First-principles data

When a 2D form of In3Al2GaSe4Te2 is calculated with PBE0@PBE, the calculated Eg^dir is 2.991 eV.